Simulation summary

* Ba3Hf3AsP5 (Cm): DFT (LDA) theoretical bandgap energy 0.0 eV
* (1 1 0) Zr5VRu4 surface (P4/mmm, no. 123), 4.6 Å film: DFT-r2SCAN (remark: not the ground state; doubtful) surface energy per unit area 1.9 J m-2
* (1 1 0) NbW5Mo4 surface (P4/mmm, no. 123), 6.7 Å film: DFT-PBEsol surface energy per unit area 3.4 J m-2
* MgCdHg2Te4 (R3m, no. 160): PET-OMat-S+D3(BJ) (machine-learned potential) c44 10.33 GPa, Poisson's ratio (Hill) 0.361, aggregate compressional wave velocity VP 2.945 km s⁻¹, transverse wave speed cT in a polycrystalline solid 1.375 km s⁻¹, Debye temperature derived from elastic moduli 141.5 K
* (11-20) RbTlZn2Sb2 surface (P-3m1, no. 164), 6.8 Å film: DFT (LDA) ionization energy 3.9 eV
* corundum-type V2O3 (R-3c, no. 167), vanadium-site zirconium, 1 in 16: DFT-r2SCAN density of states within about 0.4 eV of the Fermi energy 0.436 states/eV per atom, DOS spin polarization near EF 99.36 %, net μ_spin per cell 31 Bohr magnetons, highest spin magnetic moment among all atomic sites 1.723 Bohr magnetons
* SrY4Se5 (R-3m, no. 166), neutral vacant yttrium site (site 1 of 2), 30-atom cell: DFT-PBEsol density of states within about 0.4 eV of the Fermi energy 0.349 states/eV per atom
* (1 0 0) TiSbTe surface (Immm, no. 71), 11.1 Å film: DFT-HSE06 theoretical bandgap energy 0.0 eV
* (1 0 0) Sc4AsS3 surface (I4/mmm, no. 139), 5.2 Å film: r2SCAN+D3(BJ)-ATM surface energy per unit area 0.8 J m-2
* AgCrTe2 (R-3m, no. 166): MGGAC magnetization M 0.8 Bohr magnetons per atom
* Cr23C6-type Fe23B6 (Fm-3m, no. 225), boron-site oxygen, 1 in 6: DFT-PBEsol lattice constant a 10.48 Å, mean dopant-site bond length (CN = 8) 2.116 Å, change in average atomic volume 1.071 %
* CaInAlF6 (P312, no. 149), calcium-site copper, 1 in 6: DFT-PBEsol energy of substitution 7.4 eV
* Nb3B2 (P4/mbm, no. 127), niobium-site aluminum (6-fold site), 1 in 18: PET-OMat-S (machine-learned potential) energy of substitution 2.0 eV
* H2CuFe2As2O10 (P-1, no. 2), neutral native copper interstitial, 34-atom cell: DFT-r2SCAN (remark: not the ground state) max. displacement of host atoms 0.137 Å
* CuAsO2 (P-1, no. 2), ultrathin sheet, 3 layers: rVV10 theoretical bandgap energy 1.4 eV
* ordered Zr0.25Ti0.75Te2, ultrathin sheet: DFT-PBEsol theoretical electronic gap between occupied and empty levels 0.000 eV